DFT results

[transition-state theory on r2SCAN+rVV10 with PBEsol's prefactor] one adsorbed Pt atom on an Mo(100) substrate (remark: this method missed its lab check on barriers; probably depends on the cell's size; the slab's magnetism may be an artefact; the prefactor is assumed, and may be tenfold off): exchange frequency per pathway with a surface atom at 25 °C = 5.9e-07 s⁻¹, exchange frequency per pathway with a surface atom at 100 °C = 0.0032 s⁻¹, exchange frequency per pathway with a surface atom at 250 °C = 57 s⁻¹, exchange frequency per pathway with a surface atom at 400 °C = 13000 s⁻¹
[HISS] elemental silicon, Bi–Si complex (Bi_Si–Siᵢ), spin state with total moment 1 μB for defect charge 0 and 0 μB for defect charge -1 (remark: it has rearranged away from the named sites; such barriers missed their lab check, and real ones can be far lower): classical electron-capture energy barrier from the crossing of the configuration-coordinate curves, initial charge 0 = 0.52 eV, Marcus barrier for electron capture in charge state 0 = 0.32 eV